orthorhombic Hg2Tl4Cl3F in #21 by DFT-PBEsol (remark: doubtful: the cell and its end members may not have kept one structure) → ΔH_mix relative to HgTl2F2 (I4/mmm) and HgTl2Cl2 (I4/mmm) 25.88 meV atom⁻¹